At the PBEsol on HSE06 geometries level, the Zr_Al-Ge_Al complex in w-aluminium nitride (charge -1, spin 1/2, about Cs symmetry, nucleus: Al with 4 N at 1.88 to 1.90 Å, 5.3 Å from the atom with the most spin, mean of 2 alike) shows a ²⁷Al quadrupolar coupling constant of 1.53 MHz and a site spin magnetisation (Voronoi-cell integration) of 0.003 electrons.
At the DD-PBE0 on HSE06 geometries level, Rh on Al's site in α-Al2O3 (R-3c) (charge -3, spin 1/2, about C1 symmetry, nucleus: Al with 6 O at 1.77 to 2.04 Å, 3.02 Å from the atom with the most spin) (remark: this charge is never the stable one) shows a ²⁷Al quadrupolar coupling constant of -7.22 MHz and a site spin magnetisation (Voronoi-cell integration) of 0.000 electrons.
According to DD-PBE0 on HSE06 geometries, Al on La's site next to F on O's site in hexagonal La2O3 (P-3m1) (charge 0, spin 1/2, on the O site with 6 La at a mean 2.73 Å, about C1 symmetry, nucleus: Al with 4 O at 1.79 to 1.81 Å, part of the defect, 3.95 Å from the atom with the most spin) (remark: the cell is far too small for this state) has a ²⁷Al quadrupolar coupling constant of 8.14 MHz and a site spin magnetisation (Voronoi-cell integration) of 0.004 electrons.
At the HSE06 level, the Ca_Ga-Al_Ga complex in wurtzite gallium(III) nitride (#186) (charge +1, spin 1, about C1 symmetry, nucleus: Al with 4 N at 1.85 to 1.91 Å, part of the defect, 4.0 Å from the atom with the most spin) shows a ²⁷Al quadrupolar coupling constant of 3.27 MHz, a nuclear quadrupole coupling asymmetry η of 0.79 and a site spin magnetisation (Voronoi-cell integration) of -0.001 electrons.
At the DD-PBE0 on HSE06 geometries level, Al on Ge's site next to Ga on Ge's site in rutile GeO2 (P42/mnm) (charge -1, spin 1/2, about Cs symmetry, nucleus: Al with 6 O at 1.84 to 1.98 Å, part of the defect, 1.98 Å from the atom with the most spin) shows a ²⁷Al quadrupolar coupling constant of -4.29 MHz and a site spin magnetisation (Voronoi-cell integration) of -0.007 electrons.